Relaxed structures from a DFT study of interstitial C near the interface of nitrided SiO2 on the polar faces of 4H-SiC

They can include metastable forms and reference structures, such as a clean host or a free molecule. Learned potentials proposed many of the starting structures, and made any amorphous part.

A periodic cell (C84H3N13O62Si122), relaxed in r2SCAN:
284
Lattice="11.0972 0 0 -0.4268 11.089 0 -0.4669 -0.38 26.8402" pbc="T T T"
C 7.992 0.709 0.536
C 2.036 2.075 0.685
C 6.35 6.516 0.729
C 3.295 7.292 0.659
C 0.212 7.956 0.653
C 10.137 2.946 0.783
C 1.222 5.063 0.835
N 5.414 9.573 0.837
N 5.017 1.391 0.895
N 4.211 4.286 0.939
N 8.371 8.789 0.856
N 2.458 10.262 0.905
N 10.547 10.98 0.868
N 7.106 3.612 0.959
N 9.25 5.827 0.979
Si 5.042 7.854 1.237
Si 7.109 10.013 1.237
Si 1.584 0.343 1.315
Si 9.735 1.142 1.296
Si 6.69 1.91 1.34
Si 3.769 2.597 1.337
Si 2.003 8.56 1.287
Si 10.041 9.295 1.255
Si 4.15 10.773 1.322
Si 0.772 3.341 1.409
Si 8.785 4.14 1.42
Si 5.854 4.78 1.418
Si 2.96 5.512 1.383
Si -0.16 6.253 1.429
Si 8.053 7.08 1.386
C 1.588 0.408 3.194
C 9.692 1.139 3.204
C 6.719 1.863 3.232
C 3.724 2.599 3.239
C 2.905 5.555 3.243
C 5.017 7.768 3.151
C 2.002 8.505 3.19
C 10.115 9.242 3.161
C 7.135 10.033 3.171
C 4.156 10.753 3.204
C 0.754 3.344 3.279
C 8.84 4.093 3.289
C 5.867 4.832 3.287
C -0.125 6.287 3.275
C 7.993 7.061 3.265
Si 1.595 6.751 3.813
Si 6.713 8.3 3.846
Si 3.759 9.021 3.778
Si 0.699 9.781 3.77
Si 8.842 10.491 3.838
Si 6.286 0.147 3.864
Si 3.295 0.877 3.862
Si 0.308 1.616 3.872
Si 8.416 2.358 3.884
Si 5.436 3.095 3.889
Si 2.465 3.832 3.898
Si 10.554 4.568 3.916
Si 7.567 5.333 3.914
Si 4.594 6.066 3.878
Si 9.703 7.546 3.89
C 0.689 9.807 5.63
C 1.595 6.729 5.676
C 3.766 9.02 5.67
C 6.28 0.141 5.771
C 3.298 0.878 5.765
C 0.31 1.617 5.773
C 8.421 2.353 5.779
C 5.44 3.098 5.782
C 2.459 3.84 5.79
C 10.557 4.582 5.8
C 7.567 5.329 5.798
C 4.59 6.067 5.774
C 9.707 7.544 5.788
C 6.703 8.282 5.763
C 8.844 10.477 5.752
Si 2.01 8.531 5.962
Si 1.593 0.374 6.377
Si 9.699 1.108 6.393
Si 6.714 1.862 6.411
Si 3.735 2.603 6.404
Si 0.742 3.346 6.407
Si 8.843 4.088 6.407
Si 5.861 4.828 6.416
Si 2.889 5.573 6.4
Si -0.107 6.324 6.423
Si 7.993 7.055 6.419
Si 4.997 7.784 6.399
Si 10.145 9.256 6.42
Si 7.134 10 6.403
Si 4.141 10.732 6.39
C 1.484 8.381 7.597
C 1.596 0.334 8.282
C 9.696 1.106 8.278
C 6.708 1.862 8.305
C 3.731 2.603 8.289
C 0.743 3.334 8.293
C 8.823 4.083 8.282
C 5.847 4.823 8.311
C 2.876 5.59 8.301
C -0.142 6.276 8.317
C 7.989 7.046 8.319
C 5 7.78 8.306
C 10.091 9.278 8.336
C 7.117 9.998 8.303
C 4.14 10.725 8.302
C 2.052 8.507 8.841
Si 7.989 0.629 8.939
Si 5.003 1.37 8.94
Si 2.03 2.072 8.892
Si 10.095 2.838 8.875
Si 7.129 3.59 8.94
Si 1.162 5.097 8.92
Si 6.285 6.546 8.948
Si -0.121 -0.112 8.959
Si 4.14 4.328 8.951
Si 9.265 5.79 8.951
Si 0.24 8.005 9.002
Si 8.399 8.783 8.959
Si 5.418 9.497 8.957
Si 3.375 7.241 9.079
Si 2.478 10.302 9.068
C 10.081 2.834 10.729
C 7.982 0.631 10.842
C 4.988 1.36 10.842
C 2.034 2.066 10.761
C 7.129 3.592 10.838
C 1.159 5.109 10.785
C -0.115 -0.104 10.87
C 4.139 4.321 10.867
C 9.253 5.788 10.855
C 6.268 6.543 10.852
C 8.389 8.779 10.856
C 5.398 9.482 10.867
C 3.296 7.242 10.957
C 0.2 7.994 10.952
C 2.419 10.255 10.951
Si 0.725 3.335 11.178
Si 9.703 1.141 11.457
Si 6.694 1.87 11.455
Si 3.697 2.593 11.476
Si 8.854 4.057 11.454
Si 5.858 4.818 11.491
Si 2.839 5.519 11.541
Si -0.149 6.267 11.539
Si 7.982 7.045 11.459
Si 4.995 7.749 11.546
Si 1.944 8.481 11.509
Si 10.088 9.274 11.527
Si 7.107 10 11.477
Si 4.141 10.73 11.509
Si 1.572 0.405 11.551
C 0.726 3.321 12.905
C 6.675 1.881 13.327
C 7.992 7.057 13.327
C 9.714 1.171 13.359
C 3.68 2.604 13.389
C 8.892 4.046 13.376
C 5.896 4.83 13.41
C 1.957 8.481 13.405
C 10.095 9.32 13.435
C 7.102 10.011 13.369
C 4.134 10.712 13.393
C 1.579 0.417 13.534
C 2.819 5.49 13.472
C -0.139 6.235 13.492
C 4.972 7.725 13.46
Si 0.345 1.834 13.934
Si 8.396 2.359 13.946
Si 2.203 3.725 13.925
Si -0.384 4.373 13.937
Si 7.657 5.328 13.946
Si 6.25 0.16 13.978
Si 3.325 0.886 14.039
Si 5.414 3.126 14.007
Si 9.67 7.58 13.988
Si 6.701 8.267 14.01
Si 3.674 8.981 13.963
Si 8.794 10.558 13.981
Si 4.549 5.962 14.085
Si 1.558 6.728 14.116
Si 0.706 9.741 14.107
C 0.721 3.286 15.229
H 6.728 8.265 15.491
O 8.377 2.201 15.589
O 7.947 5.446 15.563
O 3.481 8.949 15.588
O 8.543 10.748 15.616
N 6.295 0.415 15.721
O 3.629 0.974 15.664
O 4.56 5.69 15.727
N 9.498 7.77 15.701
N 5.368 3.107 15.77
N 1.632 6.799 15.895
N 0.728 9.43 15.857
Si 7.915 0.766 16.224
Si 5.051 1.469 16.319
H 0.705 3.258 16.318
Si 2.128 8.443 16.326
Si 8.985 6.312 16.457
O 10.357 5.439 16.729
Si -0.631 8.771 16.73
Si 5.01 4.497 16.753
Si 0.609 6.256 17.201
O 6.123 5.161 17.741
O 7.912 0.884 17.802
O 3.905 3.937 17.845
O 8.226 6.761 17.781
O 0.025 7.681 17.757
O 4.905 1.524 17.936
O 2.588 8.434 17.854
O 9.737 9.682 17.853
Si 6.874 6.341 18.546
O 1.17 5.654 18.621
O 5.958 7.672 18.705
O 0.3 0.635 18.823
Si 3.997 2.601 18.773
O 2.518 1.997 19.002
Si 10.012 10.472 19.23
Si 7.625 0.394 19.304
O 6.042 10.338 19.35
Si 2.476 8.858 19.392
O 2.095 10.429 19.424
Si 1.726 0.742 19.591
O 9.017 -0.212 19.817
Si 5.545 8.833 19.759
O 7.433 5.803 19.956
Si 0.688 6.376 20.032
O 3.957 8.771 20.021
O 10.147 6.218 20.121
O 1.438 7.836 20.119
O 7.407 1.743 20.164
O 4.646 2.833 20.225
O -0.377 9.8 20.565
Si 8.811 5.526 20.761
O 8.937 3.899 20.888
O 1.39 0.872 21.186
O 6.24 8.435 21.157
Si 7.929 2.714 21.363
O 1.2 5.634 21.384
Si 5.139 2.625 21.745
Si 0.204 10.664 21.834
O 6.559 3.386 21.935
O 5.436 1.077 22.148
O 8.584 6.165 22.218
O 7.581 10.436 22.163
O 8.672 1.836 22.508
Si 6.602 9.208 22.512
O 3.985 3.128 22.742
O 10.521 0.012 22.79
O 1.271 9.899 22.787
Si 8.97 0.322 23.007
Si 1.3 5.784 22.983
O 5.298 9.809 23.247
O 2.358 6.927 23.415
Si 5.278 0.242 23.525
Si 7.732 6.624 23.488
O 7.34 8.178 23.472
O 1.833 4.382 23.555
O 6.399 5.716 23.641
O -0.095 6.136 23.709
O 3.717 0.234 23.861
Si 3.19 3.668 24.028
Si 2.039 10.359 24.145
O 8.62 0.006 24.573
O 4.598 7.321 24.688
O 6.139 0.871 24.767
O 4.208 4.683 24.769
Si 5.306 5.863 24.811
O 8.636 6.532 24.804
Si 2.999 7.526 24.763
O 2.581 9.061 24.917
O 2.656 2.533 25.049
O 1.505 0.133 25.11
Si 10.13 6.051 25.069
O -0.054 2.159 25.184
O 8.27 2.37 25.336
O 9.989 4.469 25.436
Si 7.599 0.869 25.505
Si 1.426 1.66 25.654
Si 9.737 2.913 25.802
O 2.524 6.697 26.085
O -0.279 7.148 26.087
O 6.151 5.854 26.183
H 0.794 4.677 26.584

A periodic cell (C84H3N13O62Si122), relaxed in r2SCAN:
284
Lattice="11.0972 0 0 -0.4268 11.089 0 -0.4669 -0.38 26.8402" pbc="T T T"
C 8.005 0.712 0.539
C 2.051 2.073 0.697
C 3.315 7.294 0.678
C 0.236 7.957 0.668
C 10.153 2.953 0.784
C 1.244 5.065 0.846
C 6.365 6.523 0.75
N 5.03 1.387 0.917
N 8.397 8.794 0.875
N 5.43 9.572 0.858
N 2.477 10.26 0.923
N 10.567 10.983 0.877
N 7.119 3.616 0.968
N 4.221 4.294 0.964
N 9.275 5.833 0.995
Si 7.127 10.014 1.247
Si 1.602 0.339 1.336
Si 9.753 1.148 1.292
Si 6.704 1.911 1.35
Si 5.054 7.86 1.276
Si 2.026 8.556 1.307
Si 10.071 9.298 1.278
Si 3.782 2.599 1.351
Si 0.788 3.342 1.413
Si 8.801 4.146 1.426
Si 5.868 4.785 1.434
Si 2.971 5.523 1.416
Si -0.129 6.256 1.447
Si 8.073 7.085 1.396
Si 4.164 10.766 1.352
C 1.607 0.399 3.215
C 9.709 1.151 3.19
C 6.734 1.864 3.241
C 3.738 2.602 3.249
C 5.026 7.779 3.196
C 2.032 8.496 3.195
C 10.158 9.249 3.187
C 7.155 10.036 3.177
C 4.168 10.741 3.24
C 0.77 3.344 3.282
C 8.855 4.098 3.295
C 5.881 4.836 3.301
C 2.91 5.57 3.286
C -0.087 6.289 3.293
C 8.008 7.064 3.271
Si 0.772 9.753 3.821
Si 8.866 10.507 3.82
Si 6.303 0.146 3.877
Si 3.312 0.879 3.874
Si 0.324 1.613 3.866
Si 8.432 2.362 3.884
Si 5.45 3.096 3.894
Si 2.477 3.836 3.904
Si 10.572 4.57 3.914
Si 7.582 5.338 3.923
Si 4.609 6.07 3.901
Si 1.617 6.795 3.891
Si 9.726 7.538 3.88
Si 6.732 8.306 3.86
Si 3.74 9.012 3.851
C 0.79 9.754 5.675
C 8.861 10.513 5.712
C 6.301 0.137 5.782
C 3.314 0.885 5.77
C 0.321 1.614 5.765
C 8.432 2.36 5.785
C 5.452 3.096 5.786
C 2.465 3.84 5.793
C 10.568 4.575 5.801
C 7.577 5.336 5.807
C 4.6 6.068 5.794
C 1.611 6.798 5.789
C 9.729 7.521 5.754
C 6.725 8.288 5.779
C 3.743 9.007 5.763
Si 10.154 9.268 6.331
Si 1.604 0.369 6.363
Si 9.712 1.112 6.378
Si 6.726 1.859 6.412
Si 3.745 2.605 6.401
Si 0.751 3.339 6.399
Si 8.848 4.093 6.404
Si 5.868 4.825 6.416
Si 2.891 5.569 6.409
Si -0.106 6.315 6.397
Si 8.012 7.071 6.429
Si 5.018 7.788 6.416
Si 2.029 8.529 6.39
Si 7.167 9.994 6.418
Si 4.158 10.736 6.398
C 9.264 9.023 8.004
C 10.579 9.381 8.166
C 1.627 0.413 8.262
C 9.693 1.076 8.279
C 6.71 1.862 8.312
C 3.738 2.609 8.287
C 0.731 3.341 8.289
C 8.83 4.085 8.286
C 5.82 4.787 8.312
C 2.871 5.559 8.297
C -0.139 6.335 8.293
C 7.894 6.941 8.34
C 4.994 7.767 8.32
C 2.076 8.509 8.31
C 6.983 10.031 8.331
C 4.103 10.747 8.304
Si 4.993 1.371 8.94
Si 2.05 2.104 8.885
Si 10.087 2.829 8.869
Si 7.126 3.587 8.94
Si 1.152 5.098 8.892
Si 2.423 10.25 8.95
Si -0.03 -0.027 8.956
Si 7.97 0.62 8.957
Si 4.128 4.315 8.95
Si 9.257 5.801 8.956
Si 6.214 6.483 8.96
Si 3.306 7.267 8.956
Si 0.414 8.005 8.977
Si 5.327 9.511 8.96
Si 7.997 8.657 9.101
C 10.069 2.83 10.724
C -0.129 -0.096 10.847
C 4.976 1.363 10.843
C 2.029 2.068 10.754
C 7.122 3.593 10.843
C 1.147 5.102 10.759
C 7.969 0.623 10.858
C 4.126 4.321 10.866
C 9.252 5.8 10.861
C 6.241 6.528 10.863
C 3.259 7.265 10.872
C 0.263 8.011 10.868
C 8.337 8.758 10.914
C 5.373 9.481 10.869
C 2.4 10.23 10.871
Si 0.716 3.33 11.163
Si 1.574 0.394 11.517
Si 9.688 1.143 11.454
Si 6.68 1.87 11.459
Si 3.686 2.595 11.475
Si 8.848 4.057 11.454
Si 5.841 4.807 11.501
Si 2.826 5.535 11.501
Si -0.137 6.269 11.506
Si 7.95 7.016 11.493
Si 4.957 7.744 11.517
Si 1.969 8.497 11.502
Si 10.087 9.273 11.464
Si 7.067 10.004 11.51
Si 4.111 10.73 11.482
C 0.714 3.324 12.889
C 6.662 1.88 13.331
C 7.969 7.04 13.347
C 9.705 1.165 13.352
C 3.667 2.606 13.388
C 8.882 4.043 13.377
C 5.882 4.823 13.417
C 2.805 5.499 13.443
C 4.944 7.718 13.439
C 1.947 8.484 13.385
C 10.085 9.305 13.386
C 7.075 10.007 13.386
C 4.111 10.714 13.373
C 1.57 0.413 13.507
C -0.146 6.249 13.461
Si 0.337 1.835 13.916
Si 8.386 2.352 13.946
Si 2.192 3.732 13.906
Si -0.393 4.378 13.92
Si 3.661 8.984 13.948
Si 6.227 0.161 13.978
Si 3.31 0.887 14.03
Si 5.399 3.122 14.012
Si 7.64 5.314 13.961
Si 9.655 7.577 13.975
Si 6.67 8.255 14.009
Si 8.781 10.549 13.964
Si 4.529 5.958 14.076
Si 1.549 6.731 14.099
Si 0.692 9.74 14.08
C 0.716 3.295 15.212
H 6.677 8.246 15.49
O 8.37 2.186 15.586
O 7.942 5.43 15.575
O 3.466 8.954 15.571
O 8.538 10.734 15.602
N 6.278 0.41 15.72
O 3.616 0.971 15.655
O 4.534 5.682 15.718
N 9.486 7.773 15.687
N 5.355 3.103 15.774
N 0.711 9.431 15.829
N 1.622 6.803 15.877
Si 7.905 0.749 16.217
Si 5.035 1.466 16.32
H 0.701 3.269 16.301
Si 2.113 8.448 16.311
Si 8.977 6.314 16.454
O 10.354 5.444 16.717
Si 10.455 8.777 16.716
Si 4.998 4.498 16.754
Si 0.605 6.261 17.192
O 6.114 5.173 17.732
O 0.019 7.688 17.738
O 7.908 0.864 17.794
O 8.22 6.77 17.776
O 2.573 8.445 17.837
O 9.74 9.69 17.845
O 4.888 1.518 17.935
O 3.901 3.938 17.852
Si 6.87 6.345 18.545
O 1.166 5.662 18.613
O 5.955 7.674 18.708
O 0.287 0.643 18.828
Si 3.988 2.599 18.777
O 2.506 2.005 19
Si 10.008 10.472 19.231
Si 7.62 0.386 19.302
O 6.03 10.338 19.35
Si 2.465 8.863 19.379
O 2.085 10.435 19.408
Si 1.717 0.747 19.591
O 9.008 -0.229 19.812
Si 5.535 8.834 19.762
O 7.435 5.802 19.951
Si 0.687 6.377 20.032
O 3.945 8.771 20.007
O 10.146 6.214 20.117
O 1.428 7.841 20.105
O 7.41 1.741 20.152
O 4.639 2.822 20.228
O -0.376 9.803 20.564
Si 8.811 5.521 20.76
O 8.938 3.894 20.876
O 1.393 0.872 21.187
O 6.222 8.438 21.163
Si 7.929 2.711 21.355
O 1.205 5.644 21.385
Si 5.141 2.621 21.748
Si 0.206 10.664 21.838
O 6.561 3.387 21.922
O 5.446 1.075 22.153
O 8.588 6.152 22.221
O 7.587 10.427 22.16
O 8.668 1.83 22.5
Si 6.603 9.204 22.517
O 3.991 3.126 22.748
O 10.522 0.014 22.789
O 1.274 9.901 22.791
Si 8.969 0.319 23.006
Si 1.308 5.786 22.989
O 5.31 9.813 23.263
O 2.363 6.928 23.426
Si 5.285 0.246 23.535
Si 7.744 6.616 23.497
O 7.345 8.168 23.465
O 1.843 4.381 23.552
O 6.418 5.702 23.661
O -0.087 6.138 23.714
O 3.723 0.234 23.861
Si 3.198 3.669 24.035
Si 2.046 10.359 24.151
O 8.617 0.005 24.571
O 4.611 7.322 24.665
O 6.145 0.883 24.774
O 4.218 4.683 24.774
Si 5.314 5.865 24.821
O 8.653 6.541 24.81
Si 3.014 7.527 24.771
O 2.59 9.06 24.92
O 1.514 0.133 25.115
O 2.666 2.535 25.056
Si 10.146 6.057 25.082
O -0.039 2.162 25.191
O 8.286 2.371 25.337
O 10.003 4.474 25.441
Si 7.607 0.874 25.511
Si 1.438 1.658 25.666
Si 9.752 2.917 25.806
O 2.565 6.696 26.1
O -0.257 7.15 26.098
O 6.146 5.873 26.199
H 0.828 4.686 26.596

A periodic cell (C84H3N13O62Si122, charge +1, net moment 1 μB), relaxed in r2SCAN:
284
Lattice="11.0972 0 0 -0.4268 11.089 0 -0.4669 -0.38 26.8402" pbc="T T T"
C 7.971 0.716 0.522
C 2.018 2.077 0.692
C 6.336 6.531 0.744
C 3.28 7.307 0.683
C 0.201 7.967 0.671
C 10.12 2.956 0.771
C 1.211 5.085 0.838
N 5.4 9.579 0.848
N 4.997 1.394 0.905
N 8.366 8.803 0.877
N 2.442 10.267 0.928
N 10.534 10.987 0.878
N 7.086 3.623 0.96
N 4.187 4.308 0.956
N 9.244 5.841 0.998
Si 7.095 10.023 1.234
Si 1.567 0.342 1.329
Si 9.71 1.151 1.269
Si 6.673 1.916 1.33
Si 3.751 2.611 1.327
Si 5.022 7.868 1.264
Si 1.987 8.568 1.314
Si 10.037 9.305 1.272
Si 4.135 10.771 1.331
Si 0.757 3.36 1.382
Si 8.77 4.151 1.409
Si 5.836 4.796 1.419
Si 2.938 5.536 1.41
Si -0.164 6.27 1.448
Si 8.042 7.092 1.391
C 1.566 0.402 3.233
C 9.657 1.146 3.17
C 6.7 1.869 3.229
C 3.711 2.619 3.228
C 0.74 3.371 3.249
C 4.986 7.789 3.19
C 1.986 8.515 3.22
C 10.115 9.255 3.195
C 7.118 10.042 3.175
C 4.141 10.743 3.222
C 8.824 4.102 3.283
C 5.851 4.847 3.289
C 2.876 5.584 3.284
C -0.125 6.31 3.304
C 7.973 7.073 3.27
Si 3.304 0.895 3.826
Si 0.258 1.652 3.795
Si 6.692 8.31 3.849
Si 3.704 9.021 3.85
Si 0.708 9.748 3.843
Si 8.826 10.501 3.822
Si 6.268 0.153 3.866
Si 8.395 2.367 3.869
Si 5.426 3.109 3.876
Si 2.447 3.848 3.884
Si 10.538 4.585 3.897
Si 7.553 5.343 3.906
Si 4.579 6.079 3.893
Si 1.584 6.805 3.898
Si 9.682 7.554 3.89
C 3.32 0.909 5.72
C 0.23 1.685 5.662
C 8.822 10.491 5.741
C 6.259 0.145 5.782
C 8.402 2.357 5.774
C 5.442 3.113 5.769
C 2.444 3.85 5.78
C 10.539 4.598 5.783
C 7.56 5.333 5.792
C 4.578 6.075 5.788
C 1.582 6.817 5.799
C 9.683 7.552 5.782
C 6.689 8.29 5.766
C 3.703 9.018 5.771
C 0.713 9.774 5.769
Si 1.545 0.48 6.091
Si 9.677 1.115 6.367
Si 6.7 1.867 6.406
Si 3.748 2.634 6.382
Si 0.722 3.374 6.369
Si 8.832 4.09 6.395
Si 5.859 4.839 6.41
Si 2.875 5.58 6.406
Si -0.134 6.324 6.402
Si 7.974 7.054 6.409
Si 4.99 7.793 6.415
Si 2.006 8.54 6.425
Si 10.095 9.269 6.4
Si 7.116 10.004 6.398
Si 4.12 10.736 6.408
C 1.704 0.864 7.856
C 9.712 1.078 8.268
C 6.711 1.856 8.304
C 3.829 2.671 8.274
C 0.73 3.388 8.267
C 8.841 4.069 8.275
C 5.877 4.834 8.305
C 2.889 5.552 8.293
C -0.139 6.31 8.286
C 7.969 7.016 8.308
C 4.994 7.776 8.317
C 2.012 8.463 8.339
C 10.048 9.175 8.302
C 7.12 9.987 8.303
C 4.113 10.728 8.332
C 1.468 -0.122 8.691
Si 7.98 0.623 8.937
Si 2.144 2.311 8.874
Si 10.109 2.822 8.874
Si 7.142 3.587 8.938
Si 1.163 5.124 8.895
Si 9.267 5.788 8.937
Si 8.366 8.72 8.949
Si 5.009 1.367 8.959
Si 4.197 4.363 8.954
Si 6.278 6.541 8.951
Si 3.304 7.243 8.97
Si 0.279 7.999 8.973
Si 5.426 9.491 8.96
Si 10.356 10.83 9.036
Si 2.551 10.061 9.144
C 2.061 2.05 10.712
C 10.095 2.814 10.723
C 7.993 0.619 10.839
C 7.146 3.583 10.835
C 1.172 5.092 10.757
C 9.278 5.785 10.841
C 6.281 6.53 10.849
C 8.413 8.754 10.847
C -0.141 -0.131 10.902
C 5.001 1.346 10.854
C 4.161 4.315 10.863
C 3.29 7.245 10.88
C 0.289 8.004 10.885
C 5.428 9.469 10.864
C 2.479 10.167 10.992
Si 0.737 3.317 11.161
Si 1.603 0.365 11.505
Si 9.7 1.137 11.477
Si 6.709 1.862 11.462
Si 3.721 2.586 11.478
Si 8.873 4.049 11.451
Si 5.877 4.808 11.497
Si 2.855 5.518 11.511
Si -0.116 6.256 11.511
Si 7.993 7.025 11.459
Si 4.997 7.734 11.516
Si 10.111 9.239 11.527
Si 7.13 9.982 11.479
Si 4.182 10.708 11.533
Si 1.997 8.444 11.556
C 0.751 3.302 12.884
C 6.696 1.869 13.33
C 8.007 7.038 13.321
C 9.732 1.158 13.365
C 3.698 2.591 13.382
C 8.912 4.033 13.368
C 5.915 4.815 13.407
C 2.834 5.482 13.446
C 4.979 7.707 13.435
C 1.977 8.45 13.422
C 10.118 9.288 13.422
C 7.123 9.994 13.366
C 4.162 10.696 13.405
C 1.604 0.397 13.501
C -0.118 6.23 13.463
Si 0.371 1.819 13.917
Si 2.225 3.715 13.908
Si -0.362 4.36 13.915
Si 7.672 5.312 13.947
Si 6.275 0.148 13.99
Si 3.346 0.872 14.034
Si 8.415 2.348 13.955
Si 5.433 3.113 14.011
Si 9.684 7.557 13.991
Si 6.71 8.246 13.997
Si 3.698 8.962 13.971
Si 8.812 10.538 13.98
Si 4.563 5.946 14.074
Si 1.576 6.704 14.124
Si 0.727 9.72 14.104
C 0.747 3.28 15.207
H 6.72 8.239 15.477
O 8.4 2.189 15.592
O 7.964 5.429 15.559
O 3.499 8.922 15.591
O 8.562 10.734 15.61
N 6.316 0.407 15.726
O 3.645 0.963 15.657
O 4.561 5.674 15.711
N 9.51 7.754 15.696
N 5.381 3.096 15.767
N 0.742 9.411 15.847
N 1.643 6.773 15.895
Si 7.937 0.754 16.232
Si 5.065 1.46 16.324
H 0.729 3.256 16.296
Si 2.141 8.419 16.33
Si 8.995 6.296 16.461
O 10.37 5.422 16.72
Si -0.62 8.758 16.729
Si 5.015 4.489 16.753
Si 0.619 6.235 17.21
O 6.126 5.162 17.732
O 0.035 7.667 17.748
O 7.933 0.874 17.806
O 3.905 3.926 17.833
O 8.231 6.751 17.776
O 9.75 9.672 17.847
O 4.913 1.521 17.937
O 2.596 8.41 17.854
Si 6.876 6.34 18.546
O 1.169 5.64 18.633
O 5.963 7.673 18.695
O 0.295 0.628 18.824
Si 3.994 2.595 18.772
O 2.519 1.983 18.989
Si 10.014 10.459 19.232
Si 7.629 0.384 19.31
O 6.037 10.337 19.34
Si 2.478 8.846 19.392
O 2.091 10.415 19.403
Si 1.726 0.73 19.585
O 9.014 -0.24 19.817
Si 5.546 8.831 19.753
O 7.432 5.804 19.956
Si 0.687 6.368 20.045
O 3.959 8.765 20.018
O 10.145 6.216 20.127
O 1.439 7.826 20.118
O 7.414 1.737 20.163
O 4.634 2.842 20.224
O -0.372 9.788 20.563
Si 8.807 5.527 20.768
O 8.931 3.9 20.891
O 6.246 8.434 21.148
O 1.4 0.856 21.182
Si 7.924 2.714 21.363
O 1.196 5.634 21.401
Si 5.127 2.631 21.745
Si 0.203 10.655 21.833
O 6.552 3.384 21.931
O 5.415 1.078 22.136
O 8.575 6.166 22.226
O 7.566 10.443 22.165
O 8.668 1.839 22.512
Si 6.592 9.21 22.506
O 10.515 0.011 22.779
O 3.98 3.136 22.752
O 1.26 9.89 22.797
Si 8.966 0.324 23.002
Si 1.294 5.788 23
O 5.279 9.807 23.231
O 2.35 6.932 23.436
Si 5.26 0.24 23.511
Si 7.723 6.631 23.494
O 7.325 8.184 23.473
O 1.826 4.386 23.575
O 6.393 5.719 23.658
O -0.101 6.146 23.725
O 3.702 0.236 23.862
Si 3.186 3.672 24.039
Si 2.028 10.359 24.15
O 8.619 0.013 24.573
O 4.588 7.329 24.703
O 6.127 0.871 24.751
O 4.202 4.687 24.787
Si 5.296 5.872 24.821
O 8.627 6.551 24.814
Si 2.99 7.535 24.781
O 2.571 9.069 24.937
O 1.491 0.135 25.114
O 2.652 2.537 25.065
Si 10.119 6.067 25.079
O -0.064 2.171 25.184
O 8.252 2.38 25.329
O 9.972 4.484 25.446
Si 7.584 0.876 25.486
Si 1.414 1.662 25.652
Si 9.72 2.924 25.788
O 2.518 6.711 26.111
O -0.291 7.161 26.107
O 6.136 5.874 26.2
H 0.796 4.73 26.588
